Calculated properties

crystal & symmetry & system & method & remark & result \\
\hline
Cu$_3$Al & Pmmn & - & r2SCAN+D4 & - & density of electronic states g(E) within roughly 0.2 eV on either side of the Fermi level 0.307 states/eV per atom \\
m-HfO$_2$ & - & $\mathrm{V_{O}}$ (q = 0) defect (3-fold site), O-rich limit, 24-atom supercell & DFT-PBEsol & doubtful & defect formation enthalpy ΔH$_f$ 6.7 eV \\